1. U₂Ir₂Tl (P4/mbm): r2SCAN meta-GGA (remark: doubtful) formation energy -0.50 eV/atom
2. VMo₂NbSe₈ (P-6m2), P_Se center (site 4 of 4), substitution level 1/24: r2SCAN meta-GGA max. atomic spin moment ms 1.131 μB
3. Sc₂AlN₃ (I4/mmm): MS2 average electron effective mass 0.24 mₑ
4. Mg₄PdAg₂ (R-3m), Cd_Ag center, substitution level 1/8: r2SCAN meta-GGA energy of substitution 0.15 eV
5. CaZn (Cmcm), v_Zn× center, 24-atom cell, Ca-rich growth conditions: r2SCAN meta-GGA defect formation enthalpy ΔHf 0.31 eV
6. Co₃Si (P6₃/mmc), Mn_Co center, substitution level 1/18: DFT (PBEsol) density of states N(E) averaged over approximately EF ± 0.4 eV 1.270 states/eV per atom, electron spin polarization in an energy window around EF -0.07 %, net spin magnetic moment per cell 2.8 μB, max. atomic spin moment ms 2.022 μB
7. Pt₉LiAg₂ (P-3m1): MACE-MPA-0 (machine-learned potential) polycrystalline transverse sound velocity 1.879 km/s, Debye temperature derived from elastic moduli 252.4 K
8. TaNb₂Mo₃ (Cmmm), (010) surface, 4.6 Å slab: HSE06 hybrid DFT calculated electronic band gap 0.00 eV